Calculated properties

amorphous In-Ga-Zn-O (In:Ga:Zn = 2:1:1), In atom (with a share of the trapped electrons; neighbours O at 2.11, 2.13 and 2.31 Å; nearest metal In at 2.95 Å; 3.27 Å from the defect) at interstitial H (charge -1; as a hydroxyl; nearest metals In at 2.4 Å, In at 2.6 Å, Zn at 2.6 Å, In at 2.6 Å and In at 3.3 Å); LAK on r2SCAN geometries (remark: such values missed their lab check, which had only other elements; a learned potential made the glass; it may ionize in a larger cell; metals trap two of the electrons, and in HSE06 such forms are almost never as stable as charge +1); indium-115 quadrupolar coupling C_Q: 298 MHz; EFG tensor asymmetry: 0.60
amorphous In2O3, In atom (bonded to 5 O; 3.20 Å from the defect) at interstitial H (charge +1; as a hydroxyl; nearest metals In at 2.6 Å, In at 2.6 Å, In at 2.9 Å, In at 3.0 Å and In at 3.2 Å); LAK on r2SCAN geometries (remark: such values missed their lab check, which had only other elements; a learned potential made the glass); indium-115 quadrupolar coupling C_Q: 223 MHz
amorphous In-Ga-Zn oxide (In:Ga:Zn = 4:1:1), In atom (with a share of the trapped electrons; neighbours O at 2.07, 2.10 and 2.19 Å; nearest metal In at 2.98 Å; 1.69 Å from the defect) at an O vacancy (charge 0; the missing O was bonded to 4 In; nearest metals In at 1.7 Å, In at 1.9 Å, In at 2.4 Å, In at 2.7 Å and In at 3.5 Å); LAK on r2SCAN geometries (remark: such values missed their lab check, which had only other elements; a learned potential made the glass; the sign means little, as η is near 1); indium-115 quadrupolar coupling C_Q: -217 MHz; EFG tensor asymmetry: 0.93
amorphous In-Ga-Zn-O (In:Ga:Zn = 4:2:3), In atom (bonded to 6 O; 3.80 Å from the defect) at interstitial H (charge -1; as H on metal; nearest metals Zn at 1.7 Å, Zn at 1.8 Å, In at 2.4 Å, In at 3.2 Å and Ga at 3.2 Å); DFT (r2SCAN) (remark: such values missed their lab check, which had only other elements; a learned potential made the glass; usually not the lowest form at this charge; includes a lasting rearrangement of the glass); indium-115 quadrupolar coupling C_Q: 130 MHz; EFG tensor asymmetry: 0.33
amorphous In-Zn-O with In:Zn = 2:1, In atom (bonded to 6 O at 2.12 to 2.39 Å), defect-free, quenched sample 1; HSE06 on r2SCAN geometries (remark: such values missed their lab check, which had only other elements; a learned potential made the glass); indium-115 quadrupolar coupling C_Q: -174 MHz
amorphous In-Ga-Zn-O (In:Ga:Zn = 1:3:6), In atom (neighbours O at 2.06, 2.11, 2.27, 2.30 and 2.54 Å; H at 2.04 Å; nearest metal Ga at 3.21 Å; 1.82 Å from the defect) at an O vacancy holding one H (charge +1; as H on metal; the missing O was bonded to 2 In, 1 Ga and 1 Zn; nearest metals In at 1.8 Å, Zn at 2.2 Å, Ga at 2.2 Å, In at 2.5 Å and Zn at 3.4 Å); DFT (r2SCAN) (remark: such values missed their lab check, which had only other elements; a learned potential made the glass; includes a lasting rearrangement of the glass); indium-115 quadrupolar coupling C_Q: -295 MHz; EFG tensor asymmetry: 0.47
amorphous In-Ga-Zn-O (In:Ga:Zn = 5:1:6), In atom (bonded to 6 O; 2.62 Å from the defect) at interstitial H (charge -1; as H on metal; nearest metals Zn at 1.7 Å, In at 2.0 Å, In at 2.6 Å, Zn at 3.0 Å and Ga at 3.1 Å); DFT (r2SCAN) (remark: such values missed their lab check, which had only other elements; a learned potential made the glass; usually not the lowest form at this charge); indium-115 quadrupolar coupling C_Q: 184 MHz; EFG tensor asymmetry: 0.63
amorphous In-Ga-Zn-O (In:Ga:Zn = 2:2:1), In atom (bonded to 4 O; 3.92 Å from the defect) at interstitial H (charge +1; as a hydroxyl; nearest metals In at 2.5 Å, In at 2.7 Å, In at 2.7 Å, In at 2.7 Å and Zn at 2.7 Å); HSE06 on r2SCAN geometries (remark: such values missed their lab check, which had only other elements; a learned potential made the glass; includes a lasting rearrangement of the glass); indium-115 quadrupolar coupling C_Q: -342 MHz